Calculated properties

With r²SCAN with HSE06 band edges, we obtain for O at the N position in N3 Y1 Zn3 in P6$_{3}$/mmc (4f site (1/3, 2/3, 0.08), chemical potentials fixed by the decomposition products) a defect formation enthalpy with the Fermi energy at midgap of 0.70 eV.

With r²SCAN with HSE06 band edges, we obtain for antisite Si on the Ge sublattice in Ca1 Ge1 O5 Si1 in C2/c (at the allowed chemical potentials that minimize its formation energy) a defect formation enthalpy with the Fermi energy at midgap of 0.59 eV.

Calculations on Cl at the O position in C$_{18}$H$_{12}$Lu$_{2}$O$_{14}$ in P$\bar{1}$ (2i, frac. coords. 0.36 0.55 0.33, atomic μ fixed by the host's decomposition phases) with r²SCAN+rVV10 with HSE06 band edges (remark: further charges may be stable) yield a defect formation enthalpy with the Fermi energy at midgap of 1.52 eV.

With r²SCAN with HSE06 band edges, we obtain for Sb at the Sn position in O4 Sn1 Ti1 in I4$_{1}$md (at the allowed chemical potentials that minimize its formation energy) a defect formation enthalpy with the Fermi energy at midgap of -1.13 eV.